First-principles data

| compound | system | theory | remark | solute segregation energy to the lowest-energy site from a substitutional site in bulk Cu (negative if bound) [eV] |
|---|---|---|---|---|
| Mn at the Σ5 (310)[001] symmetric tilt grain boundary in fcc Cu | one solute atom per 0.81 nm² | DFT-PBEsol | the same calculation in r2SCAN missed its lab check | -0.39 |